According to PBE+D3, the Si₂GeN₄ (010) surface (#11) (6.0 Å thin film) has a valence band maximum below the vacuum level of 6.17 eV.
At the optB88-vdW level, a neutral copper interstitial (Cuᵢ) in Si₂CGe (#156) (supercell size: 32 atoms, reference: pure elements) (remark: doubtful: it includes the strain energy of another functional's geometry) shows a defect formation enthalpy ΔHf of 2.56 eV.
According to GGA-PBE, the L11 PtCo (101̄0) surface (3.9 Å thin film) has a net magnetization of 1.22 μ_B/atom.
At the r²SCAN level, the (010) surface of TaVO5 (P21/m) (5.6 Å film) shows a CBM depth below vacuum of 4.88 eV.
According to rev-vdW-DF2, a neutral tellurium vacancy (VTe) in Ni₂SbTe₂ (#194) (30 atoms per supercell) has an average DOS within approximately ±0.4 eV of the Fermi level of 0.560 states/eV per atom.
According to PBE+D3(BJ), AlGaPSb (#156) has a V/N of 24.3 A^3/atom.
According to LAK, selenium incorporated on the bismuth sublattice (SeBi) (next to 3 Ga and 1 In) in Bi₂GaIn (#160) (25% Se substitution) has an average DOS within approximately ±0.4 eV of the Fermi level of 0.205 states/eV per atom.
At the DFT-LDA level, the Pd₂LaSb₂ (100) surface (#129) (9.2 Å thin film) shows a work function of 4.38 eV.